Computed values

Calculations on initially bare 4H-SiC(11-20), after adsorbing 7.5 Br per nm² (1.07 nm² cell) with r²SCAN+rVV10 (remark: from a provisional projection) yield a mean ICOHP of the intact Si–C back bonds before modification, for surface Si bonded to 1 Br of the added atoms of -8.54 eV and a final-state average ICOHP of the unbroken back bonds to C of surface Si atoms having 1 added Br neighbours of -7.48 eV.